DFT results

DD-PBE0 on HSE06 geometries predicts that Cl on O's site next to a vacancy of O in monoclinic ZrO2 (P21/c) (charge -2, spin 1/2, on the O site with 4 Zr at a mean 2.21 Å and the O site with 3 Zr at a mean 2.09 Å, about C1 symmetry, nucleus: Zr with 5 O at 2.13 to 2.45 Å and 1 Cl at 2.41 Å, 3.19 Å from the atom with the most spin) (remark: hardly checked against measurements for such a metal; the orbital term is left out, and may be large; the isotropic part lacks core polarization) has a ⁹¹Zr dipolar hyperfine term T (A∥ = a_iso + 2T) of 5.80 MHz. r2SCAN on HSE06 geometries gives a vacancy of Zr in HfZrO4 (Pc) (polar orthorhombic phase, Hf and Zr in alternate (001) planes, charge -3, spin 1/2, about C1 symmetry, nucleus: Zr with 7 O at 2.01 to 2.28 Å, 2.13 Å from the atom with the most spin) (remark: this charge is never the stable one; the isotropic part lacks core polarization; in a test radical the isotropic part was over 25% off the all-electron value) a ⁹¹Zr dipolar hyperfine term T (A∥ = a_iso + 2T) of -1.35 MHz. PBEsol on HSE06 geometries predicts that interstitial Zr in diamond cubic Si (Fd-3m) (charge +1, spin 3/2, about Td symmetry, nucleus: Zr with 10 Si at 2.52 to 2.81 Å, part of the defect and with the most spin) (remark: hardly checked against measurements for such a metal; the orbital term is left out, and may be large; the isotropic part lacks core polarization) has a ⁹¹Zr dipolar hyperfine term T (A∥ = a_iso + 2T) of 0.00 MHz. DD-PBE0 on HSE06 geometries predicts that a vacancy of Zr in ZrSiO4 (I41/amd) (charge +1, spin 1/2, about C1 symmetry, nucleus: Zr with 8 O at 2.09 to 2.30 Å, 4.21 Å from the atom with the most spin) (remark: the state is in doubt; the isotropic part lacks core polarization) has a ⁹¹Zr dipolar hyperfine term T (A∥ = a_iso + 2T) of -0.14 MHz. HSE06 gives zirconium on the silicon site complexed with a silicon vacancy (ZrSi–VSi) in alpha-quartz SiO₂ (P3₂21) (charge -1, spin 1/2, about C1 symmetry, nucleus: Zr with 6 O at 1.96 to 2.42 Å, part of the defect, 2.42 Å from the atom with the most spin) (remark: the isotropic part lacks core polarization) a ⁹¹Zr dipolar hyperfine term T (A∥ = a_iso + 2T) of 0.31 MHz.